DFT results

1. In$_{6}$Ga$_{2}$As$_{7}$Sb (No. 8), $\mathrm{Ge_{In}}$ (site 2 of 6), 1 out of 18: r²SCAN+rVV10+SOC (remark: doubtful: it includes the strain energy of another functional's geometry) substitutional energy 1.23 eV
2. Ga$_{2}$Al$_{2}$NP$_{3}$ (No. 6), $\mathrm{As_{N}}$ (next to 2 Al and 2 Ga), 1 out of 4: HSE06 (remark: doubtful: it includes the strain energy of another functional's geometry) substitutional energy -0.45 eV